Compound	Method	Remark	Result
the gas-phase reaction Li(iPrCp) → Li + iPrCp	PBE0-D3(BJ)	not checked against measurements	reaction enthalpy for bond cleavage at 298 K 332.6 kJ/mol; reaction entropy at 298 K and 1 bar 136 J/(mol K)
gas-phase reaction Si(NHEt)(NMe2)3 → Si(NMe2)3 + NHEt	ωB97M-V//PBE0-D3(BJ)	not checked against measurements	reaction enthalpy for bond cleavage at 298 K 447.3 kJ/mol; free energy change ΔG for the reaction at 298 K, 1 bar 384 kJ/mol; free energy change ΔG for the reaction at 500 K, 1 bar 340 kJ/mol; free energy change ΔG for the reaction at 700 K, 1 bar 297 kJ/mol